Computed values

At the DFT-PBEsol level, a periodic (110) heterostructure of alternating B1-phase MgO and BeO layers (3 and 1 cation planes in turn, stress-free) (remark: not checked against measurements) shows a ΔE vs. 0.75 rocksalt MgO + 0.25 wurtzite BeO of 250.0 meV per formula unit.

At the r²SCAN+rVV10 level, a periodic (111) heterostructure of alternating B1-phase MgO and BeO layers (3 and 1 cation planes in turn, stress-free) (remark: not checked against measurements; the rock-salt cell is probably only metastable) shows a ΔE vs. 0.75 rocksalt MgO + 0.25 wurtzite BeO of 264.8 meV per formula unit.